Task: estimate the HSE result for Ga7P2As2Sb3 [Cm].
Answer: calculated highest occupied to lowest unoccupied eigenvalue gap 0.145 eV

Q: What does TASK give for Ti substituting for Ta in Li2TaBiO6 [R3] (1 in 4)?
A: The net spin magnetisation per cell is 1 μ_B and the largest atomic spin magnetic moment is 0.225 μ_B.

Task: estimate the r2SCAN+D3(BJ) result for a sheet of SiBiTe3 [R-3] (1 layer).
Answer: conduction-band effective mass 0.15 m0

Task: estimate the SevenNet-l3i5 (machine-learned potential) result for PdNi₅ [P3̄m1, No. 164].
Answer: formation energy 0.05 eV atom⁻¹

Q: What does r²SCAN give for a neutral Ag-site vacancy (V_Ag) in Mg₂NiAg [Fm3̄m, No. 225] (periodic cell with 32 atoms)?
A: The average outward breathing displacement of the defect's nearest neighbours is -0.111 Å and the maximum host-atom displacement is 0.111 Å.

Q: What does HSE give for Sc₆Ru₅Ge [Immm, No. 71] (remark: doubtful: it includes the strain energy of another functional's geometry)?
A: The formation energy is -0.79 eV atom⁻¹.

Q: What does r²SCAN give for a neutral Sb-site vacancy (V_Sb) (3-fold site) in Ba₃Sc₂Sb₄ [C2/m, No. 12] (periodic cell with 36 atoms)?
A: The average outward breathing displacement of the defect's nearest neighbours is -0.076 Å and the maximum host-atom displacement is 0.261 Å.

Q: What does HSE give for the (001) surface of ZnSi2O5 [Cmcm] (4.9 Å film)?
A: The calculated electronic band gap is 4.57 eV.